DFT results

Task: estimate the r2SCAN result for hexagonal Al9Co2Rb in P6/mmm.
Answer: calculated energy band gap 0.0 eV

Task: estimate the r2SCAN result for the (10-1) surface of Sc3Ni2 in P-1 (no spin).
Answer: surface energy 1.4 J/m²

Task: estimate the r2SCAN result for tetragonal Mn2ErSi2 in I4/mmm.
Answer: V/N 16 Å3/atom

Task: estimate the r2SCAN result for orthorhombic Nb14Ba4O23 in Cmmm.
Answer: E_form -2.7 eV/atom